At the rev-vdW-DF2 level, TiTaWN3 (space group Pm) (at 3 GPa) shows an atomic volume of 10.1 A^3/atom.
At the rev-vdW-DF2 level, tungsten tetraboride (space group Immm) (+1.5% biaxial strain in the (001) plane, other dimensions held) shows an electronic DOS in a window of about ±0.2 eV centered on the Fermi energy of 0.087 states/eV per atom.
According to LDA, SnCdO2 (space group P4mm) has a formation energy per atom of -1.04 eV per atom.
At the r²SCAN level, boron subphosphide (space group R-3m) (at 6 GPa) shows a softest optical mode frequency at q = 0 (negative if unstable) of 344.8 cm^-1.
At the AM05 level, GaBAsSb (space group P3m1) (remark: doubtful: the cell is unstable against strain in DFT) shows an elastic constant C11 of 127.2 GPa, an elastic constant C12 of 55.61 GPa, an elastic constant C13 of 39.16 GPa, an elastic constant C33 of 70.90 GPa and an elastic constant C44 of -17.74 GPa.
At the r²SCAN level, hexagonal rhenium diboride (-1% uniaxial strain along [1-100]) shows an electronic DOS in a window of about ±0.2 eV centered on the Fermi energy of 0.199 states/eV per atom, a strain energy E_s of 1.928 meV per atom and a uniaxial stress σ (positive in tension) of -6.629 GPa.
At the GGA-PBE level, K2SnTe3 (space group Cmce) shows a longest center-to-vertex distance in the Sn coordination polyhedron of 2.869 Å.
According to SCAN, Li2F (space group P-3m1) (-0.8% uniaxial strain along [11-20]) (remark: doubtful) has an electronic DOS in a window of about ±0.2 eV centered on the Fermi energy of 0.121 states/eV per atom.